Calculated properties

Calculations on vacant O site in low-density amorphous InGaZnO₄ (mass density 5.53 g/cm³) (168-atom sample no. 5) with DD-PBE0 + transition-state theory with r2SCAN prefactors (remark: a learned potential made the glass; not checked against measurements; corrected for the glass's own relaxation) yield a log D (base 10, D in cm²/s) at 100 °C with E_F pinned at the CBM and trapping in the 0 charge state of -30.8, a log D (base 10, D in cm²/s) at 200 °C with E_F pinned at the CBM and trapping in the 0 charge state of -24.3, a log D (base 10, D in cm²/s) at 300 °C with E_F pinned at the CBM and trapping in the 0 charge state of -20.0 and a log D (base 10, D in cm²/s) at 400 °C with E_F pinned at the CBM and trapping in the 0 charge state of -17.0.